We ran DFT-PBEsol on the (010) surface of MnVP2 in Pmn21 (10.6 Å film) (remark: doubtful) and found that its mean nearest-neighbor separation is 2.298 Å, its slab thickness between the outermost nuclei is 9.531 Å and its shortest nearest-neighbor distance is 2.280 Å. When the (010) surface of ZnGeN2 in P21/c (12.7 Å film) is calculated with DFT-PBEsol, the mean nearest-neighbor separation is 1.878 Å, the slab thickness between the outermost nuclei is 11.30 Å and the shortest nearest-neighbor distance is 1.762 Å. When the (100) face of orthorhombic TiSi in Cmmm (9.0 Å thick) is calculated with DFT (LDA), the mean nearest-neighbor separation is 2.599 Å, the slab thickness between the outermost nuclei is 7.248 Å and the shortest nearest-neighbor distance is 2.571 Å. When the (11-20) surface of CuInO2 in P3m1 (6.9 Å film) is calculated with DFT-PBEsol, the mean nearest-neighbor separation is 1.967 Å, the slab thickness between the outermost nuclei is 5.470 Å and the shortest nearest-neighbor distance is 1.843 Å. When the (11-20) surface of α-AgGaO2 in R-3m (6.0 Å film) is calculated with DFT-r2SCAN, the mean nearest-neighbor separation is 1.933 Å, the slab thickness between the outermost nuclei is 4.647 Å and the shortest nearest-neighbor distance is 1.838 Å. When the (001) face of monoclinic W3Mo4 in C2/m (15.7 Å thick) is calculated with DFT-PBE, the mean nearest-neighbor separation is 2.665 Å, the slab thickness between the outermost nuclei is 14.56 Å and the shortest nearest-neighbor distance is 2.569 Å. When the (110) surface of CuNi in P4/mmm (7.0 Å film) is calculated with DFT-PBEsol, the mean nearest-neighbor separation is 2.425 Å, the slab thickness between the outermost nuclei is 5.352 Å and the shortest nearest-neighbor distance is 2.376 Å. When a 2D slab of orthorhombic NbWS4 in Pmma (thickness of 2 layers) is calculated with PBE+D3(BJ), the mean nearest-neighbor separation is 2.419 Å, the vertical distance between the top and bottom atoms is 9.148 Å and the avg. interlayer spacing is 5.995 Å.